First-principles data

We ran ωB97M-V//ωB97X-D3(BJ) on the gas-phase dissociative electron attachment e⁻ + ZnCl(O2CH) → ZnCl + O2CH⁻ (remark: not checked against measurements) and found that its Eth (thermochemical, 0 K) is 0.96 eV. We ran ωB97M-V//ωB97X-D3(BJ) on the gas-phase electron-impact dissociative ionization HfBr4 + e⁻ → Br⁺ + HfBr3 + 2e⁻ (remark: not checked against measurements) and found that its Eth (thermochemical, 0 K) is 16.14 eV. We ran CCSD(T)//ωB97X-D3(BJ) on the gas-phase ion-pair formation e⁻ + GeH2Et2 → GeH2Et⁻ + C2H5⁺ + e⁻ (remark: not checked against measurements) and found that its Eth (thermochemical, 0 K) is 9.86 eV. We ran B2GP-PLYP-D3(BJ)//ωB97X-D3(BJ) on the gas-phase ion-pair formation e⁻ + BCl2(OSiMe3) → BCl(OSiMe3)⁺ + Cl⁻ + e⁻ (remark: not checked against measurements) and found that its Eth (thermochemical, 0 K) is 7.43 eV.